Calculated properties

glassy As-Te-Se-Sb (30 at.% Te, 17 at.% Se and 10 at.% Sb, balance As) | r²SCAN (remark: a learned potential made the glass) | static k value 24.7